DFT results

Q: What does r²SCAN+rVV10//rev-vdW-DF2 give for dissociation of adsorbed CH3CH into CH3C* and H* on Al-terminated ZrAl3(110) (D0₂₃ structure) (remark: not checked against measurements)?
A: The energy of reaction with all species adsorbed separately is 0.53 eV.

Task: estimate the HSE06-D3(BJ)//r²SCAN+rVV10 result for the reaction O-H* + O-SiHMe(OEt)* → (O)2SiHMe* + EtOH (later ligand exchange; following O-H* + SiHMe(OEt)2 → O-SiHMe(OEt)* + EtOH; the grafted Si is bonded to one O of the surface) on amorphous SiO2 with 4.1 OH per nm² (1.45 nm² cell) (remark: not checked against measurements; one patch of a glass that a learned potential made; the reference surface relaxed to a lower form).
Answer: energy of the separated products relative to the initial state 0.87 eV, ΔE_rxn to the adsorbed products, prior to product desorption 0.48 eV and energy change on desorption of the product molecule (adsorbed → gas) 0.39 eV

Q: What does r²SCAN+rVV10 give for the reaction O-H* + AlCl3 → O-AlCl2* + HCl (first ligand exchange) on hydroxylated α-Al2O3(0001), with 5.1 terminal OH and 5.1 bridging OH per nm² (1.37 nm² cell) (remark: not checked against measurements)?
A: The reaction energy with reactants and products at infinite separation is -1.49 eV.

Task: estimate the rev-vdW-DF2 result for H-H bond scission in adsorbed H2 to give 2 H* on Rh(111) precovered by 11.9 F nm⁻² (simulation cell of 1.01 nm² in the surface plane) (remark: not checked against measurements).
Answer: energy of reaction with all species adsorbed separately 0.64 eV

Task: estimate the PBE0-D3(BJ) on r²SCAN+rVV10 geometries result for the reaction Zn-O + HCl → Zn-Cl + H-O of one molecule with one Zn-O bond in amorphous ZnSnO3 (at one 1.93 Å bond picked as typical, with the attacked Zn bonded to 4 O, and the leaving O to 3 Zn and 1 Sn at angles of 110°, 119° and 126° to the bond) (remark: the same calculation in r2SCAN+rVV10 missed its lab check on reaction energies; a learned potential made the glass; other bonds change too; the search is unsure in glasses with a metal; the molecule falls apart with no barrier; the attacked bond doesn't fully break; the energy may include a settling of the glass).
Answer: energy change on reaction, starting from the free gas and the gas-free glass (negative when favoured) 0.13 eV

Q: What does RPBE//rev-vdW-DF2 give for the reaction H2* → 2 H* on Al/Co-terminated CoAl(110) precovered with 3.3 N(CH3)2 per nm² (0.91 nm² cell) (remark: not checked against measurements)?
A: The energy of reaction with all species adsorbed separately is -1.21 eV.

Q: What does rev-vdW-DF2//r²SCAN+rVV10 give for the reaction SiH3* + H* → SiH4(g) (recombinative desorption) at two neighbouring top atoms (In-SiH3 and In-H) on H-precovered InN(0001), reaction site excepted (three-quarters of the surface atoms H-terminated, A = 1.30 nm² per cell) (remark: not checked against measurements; its electronic state is in doubt)?
A: The reaction energy with products still adsorbed is 0.52 eV and the energy needed to release the adsorbed product into the gas phase is 0.31 eV.

Task: estimate the optB88-vdW//rev-vdW-DF2 result for the reaction MoF5* + SiI3* → MoF4* + SiFI3* on Si-terminated hexagonal MoSi2(10-11) (remark: this method puts whole depositions too far uphill; the surface itself rearranges; an adsorbate has partly split).
Answer: energy of reaction with all species adsorbed separately 0.23 eV

Task: estimate the r²SCAN+rVV10//rev-vdW-DF2 result for the reaction Al(iPr-amd)(CH3)2* → Al(CH3)2* + iPr-amd* on Al/Cu-terminated η2-CuAl(001) (axes b < c < a) (iPr-amd: N,N'-diisopropylacetamidinate) (remark: this method puts whole depositions too far uphill).
Answer: energy of reaction with all species adsorbed separately -0.52 eV

Task: estimate the RPBE//rev-vdW-DF2 result for the bond scission of adsorbed CFO that gives CO* and F* on platinum (111) (remark: not checked against measurements).
Answer: energy of reaction with all species adsorbed separately -0.06 eV

Q: What does r²SCAN+rVV10 give for the reaction Ti-O + HCl → Ti-Cl + H-O of one molecule with one Ti-O bond in SrTiO3 (amorphous) (at a representative 1.83 Å Ti–O bond, attacked Ti coordinated by 5 O, leaving O by 2 Ti and 2 Sr at 90°, 94° and 129° to the bond) (remark: this method missed its lab check on reaction energies; a learned potential made the glass; other bonds change too; the search is unsure in glasses with a metal; the molecule falls apart with no barrier; the attacked bond doesn't fully break)?
A: The energy change on reaction, starting from the free gas and the gas-free glass (negative when favoured) is 0.17 eV.

Q: What does rev-vdW-DF2//r²SCAN+rVV10 give for the reaction H* + H* → H2(g) (recombinative desorption) at facing atoms of two dimer rows (Ge-H and Ge-H) on otherwise uncovered germanium (001) surface with 2×1 periodicity (2.56 nm² slab cell) (remark: not checked against measurements)?
A: The E_rxn to fully separated products is 0.48 eV, the reaction energy with products still adsorbed is 0.42 eV and the energy needed to release the adsorbed product into the gas phase is 0.06 eV.

Q: What does r²SCAN+rVV10//rev-vdW-DF2 give for the reaction CH3CH2OH* → CH2CH2OH* + H* on Mo(110) precovered with 10.7 O per nm² (1.12 nm² cell) (remark: not checked against measurements; the layer rearranges into a lower form than its reference; the layer has a lower arrangement that the search missed)?
A: The energy of reaction with all species adsorbed separately is -0.09 eV.

Q: What does RPBE//rev-vdW-DF2 give for the reaction HCO* → CO* + H* on Si-terminated ZrSi2(021) (axes c < a < b) (remark: not checked against measurements)?
A: The energy of reaction with all species adsorbed separately is -0.19 eV.

Task: estimate the RPBE//rev-vdW-DF2 result for the reaction of adsorbed Mo(OH)Cl4 with adsorbed H to form adsorbed MoCl4 and adsorbed H2O on the Si-terminated (110) facet of Mo5Si3 (remark: this method puts whole depositions too far uphill; a bond is so stretched that an adsorbate may be little more than its pieces).
Answer: energy of reaction with all species adsorbed separately 0.42 eV

Task: estimate the r²SCAN+rVV10//rev-vdW-DF2 result for NiCl* + * → Ni* + Cl* on Al-terminated NiAl(100), with * a surface site (remark: this method puts whole depositions too far uphill).
Answer: energy of reaction with all species adsorbed separately 0.07 eV

Q: What does rev-vdW-DF2 give for the reaction Al(CH3)3* → Al(CH3)2* + CH3* on Al-terminated Al3Ti(110) precovered with 15.0 F per nm² (1.4 nm² cell) (remark: this method puts whole depositions too far uphill; the surface itself rearranges; the layer rearranges into a lower form than its reference; the layer has a lower arrangement that the search missed; may include a further rebuilding of the surface)?
A: The energy of reaction with all species adsorbed separately is -1.58 eV.

Task: estimate the r²SCAN on r²SCAN+rVV10 geometries result for the reaction In-O + H2S → In-SH + H-O of one molecule with one In-O bond in InGaZnO4 (amorphous) (at one 2.07 Å bond picked for a low transition state and for a low product, with the attacked In bonded to 5 O, and the leaving O to 1 Zn, 2 Ga and 1 In at angles of 93°, 117° and 129° to the bond) (remark: the same calculation in r2SCAN+rVV10 missed its lab check on reaction energies; a learned potential made the glass; other bonds change too; the search is unsure in glasses with a metal; the molecule splits at another bond first; the attacked bond doesn't fully break).
Answer: energy change on reaction, starting from the free gas and the gas-free glass (negative when favoured) 0.03 eV

Task: estimate the rev-vdW-DF2 result for ScBr2* + H* → ScBr* + HBr* on ScSi(010) (axes c < a < b) with mixed Sc/Si termination (remark: this method puts whole depositions too far uphill).
Answer: energy of reaction with all species adsorbed separately 3.31 eV

Task: estimate the r²SCAN+rVV10 result for the reaction Si-O + CH3OH → Si-OCH3 + H-O of one molecule with one Si-O bond in amorphous SiO2 containing one OH for every six silicon atoms (simulated as Si36O75H6) (attack on Si bonded to 4 O, cleaving one typical 1.64 Å bond to O that bridges 2 Si at 132°) (remark: this method missed its lab check on reaction energies; the glass is a bond-switching model; includes a lasting rearrangement of the glass).
Answer: energy change on reaction, starting from the free gas and the gas-free glass (negative when favoured) 0.64 eV

Q: What does r²SCAN+rVV10 give for the reaction O-H* + Ti(OEt)4 → O-Ti(OEt)3* + EtOH (first ligand exchange) on hydroxylated anatase TiO2(001) with 4.7 terminal OH/nm² (1.28 nm² slab cell) (remark: not checked against measurements; the path is probably at a poor site)?
A: The energy of the adsorbed products relative to the separated reactants, before desorption is -1.59 eV.

Task: estimate the r²SCAN+rVV10//rev-vdW-DF2 result for the dissociation of Mo(NH2)(PF3)3* into Mo(NH2)(PF3)2* and PF3* on Mo/N-terminated β-Mo2N(001) (remark: this method puts whole depositions too far uphill).
Answer: energy of reaction with all species adsorbed separately 0.19 eV

Task: estimate the optB88-vdW//rev-vdW-DF2 result for Si2H6* + F* → SiH3SiH2* + HF* on Ti5Si3(0001) (Si/Ti termination) (remark: not checked against measurements; the program warned about an electronic state).
Answer: energy of reaction with all species adsorbed separately 2.06 eV

Q: What does optB88-vdW//rev-vdW-DF2 give for adsorbed Al(CH3)2Cl → adsorbed Al(CH3)2 + adsorbed Cl on θ-CuAl2(101) with Al/Cu termination (remark: this method puts whole depositions too far uphill)?
A: The energy of reaction with all species adsorbed separately is 0.13 eV.